Within r2SCAN meta-GGA, a-LuO1.29N0.14 on 1L MoS2 (remark: a learned potential made the glass; this method failed its lab check) is found to have an insulator density of 9.462 g/cm³ and an insulator's optical permittivity of 3.978.
Within r2SCAN meta-GGA, a-Sn0.7La0.3O1.85 on InAs (remark: a learned potential made the glass; this method failed its lab check) is found to have an insulator density of 6.226 g/cm³ and an insulator's optical permittivity of 3.986.
a-B0.6Tm0.4O1.5 on 4H-SiC was studied in r2SCAN meta-GGA (remark: a learned potential made the glass), where its insulator density equals 5.327 g/cm³ and its insulator's optical permittivity equals 2.838.
Within r2SCAN meta-GGA, a-Si0.7Ba0.3O1.03N0.44 on 1L MoSe2 (remark: a learned potential made the glass; this method failed its lab check) is found to have an insulator density of 3.534 g/cm³ and an insulator's optical permittivity of 2.895.
a-Mg0.8B0.2O0.8N0.2 on Ge was studied in r2SCAN meta-GGA (remark: a learned potential made the glass; this method failed its lab check), where its insulator density equals 2.623 g/cm³ and its insulator's optical permittivity equals 2.937.
amorphous Zr0.7Al0.3O1.35N0.34 on GaN was studied in r2SCAN meta-GGA (remark: a learned potential made the glass), where its insulator density equals 4.808 g/cm³ and its insulator's optical permittivity equals 4.644.
a-Si0.6Al0.4O1.8 on GaN was studied in r2SCAN meta-GGA (remark: a learned potential made the glass), where its insulator density equals 2.327 g/cm³ and its insulator's optical permittivity equals 2.228.
Within r2SCAN meta-GGA, amorphous Y0.6Zr0.4O1.7 on Si (remark: a learned potential made the glass; this method failed its lab check) is found to have an insulator density of 5.171 g/cm³ and an insulator's optical permittivity of 4.077.
amorphous Al0.5Si0.5O1.5N0.17 on 4H-SiC was studied in r2SCAN meta-GGA (remark: a learned potential made the glass), where its insulator density equals 2.473 g/cm³ and its insulator's optical permittivity equals 2.427.
Within r2SCAN meta-GGA, amorphous Al0.6Zn0.4O1.3 on 4H-SiC (remark: a learned potential made the glass) is found to have an insulator density of 3.602 g/cm³ and an insulator's optical permittivity of 2.885.
a-Hf0.9Al0.1O1.19N0.51 on 4H-SiC was studied in r2SCAN meta-GGA (remark: a learned potential made the glass), where its insulator density equals 9.011 g/cm³ and its insulator's optical permittivity equals 4.977.
Within r2SCAN meta-GGA, a-Ho0.7Si0.3O1.41N0.16 on Ge (remark: a learned potential made the glass; this method failed its lab check) is found to have an insulator density of 6.866 g/cm³ and an insulator's optical permittivity of 3.485.
Within r2SCAN meta-GGA, a-Mg0.9Al0.1O1.05 on 4H-SiC (remark: a learned potential made the glass) is found to have an insulator density of 2.874 g/cm³ and an insulator's optical permittivity of 2.842.
Within r2SCAN meta-GGA, a-Mg2Ta2O7 on SiGe (remark: a learned potential made the glass; this method failed its lab check) is found to have an insulator density of 5.993 g/cm³ and an insulator's optical permittivity of 3.487.
amorphous Si0.7B0.3O1.85 on GaN was studied in r2SCAN meta-GGA (remark: a learned potential made the glass), where its insulator density equals 2.131 g/cm³ and its insulator's optical permittivity equals 2.112.
a-Ba2Ta2O7 on GaN was studied in r2SCAN meta-GGA (remark: a learned potential made the glass), where its insulator density equals 6.062 g/cm³ and its insulator's optical permittivity equals 3.246.
Within r2SCAN meta-GGA, a-NdO1.09N0.27 on GaN (remark: a learned potential made the glass) is found to have an insulator density of 6.409 g/cm³ and an insulator's optical permittivity of 4.670.
Within r2SCAN meta-GGA, amorphous Y0.8Zr0.2O1.16N0.29 on 4H-SiC (remark: a learned potential made the glass) is found to have an insulator density of 4.958 g/cm³ and an insulator's optical permittivity of 4.423.
amorphous Hf0.6Zr0.4O2 on GaN was studied in r2SCAN meta-GGA (remark: a learned potential made the glass), where its insulator density equals 7.466 g/cm³ and its insulator's optical permittivity equals 4.256.
amorphous B0.8Hf0.2O1.6 on 4H-SiC was studied in r2SCAN meta-GGA (remark: a learned potential made the glass), where its insulator density equals 3.179 g/cm³ and its insulator's optical permittivity equals 2.366.
Within r2SCAN meta-GGA, a-Zr0.7Si0.3O1.22N0.52 on Ge (remark: a learned potential made the glass; this method failed its lab check) is found to have an insulator density of 4.496 g/cm³ and an insulator's optical permittivity of 4.506.
amorphous La0.7Lu0.3O1.09N0.27 on 4H-SiC was studied in r2SCAN meta-GGA (remark: a learned potential made the glass), where its insulator density equals 6.751 g/cm³ and its insulator's optical permittivity equals 4.531.
amorphous Ba2Y2O5 on InP was studied in r2SCAN meta-GGA (remark: a learned potential made the glass; this method failed its lab check), where its insulator density equals 4.916 g/cm³ and its insulator's optical permittivity equals 3.530.
Within r2SCAN meta-GGA, amorphous Pr0.6Al0.4O1.5 on GaN (remark: a learned potential made the glass) is found to have an insulator density of 5.242 g/cm³ and an insulator's optical permittivity of 3.567.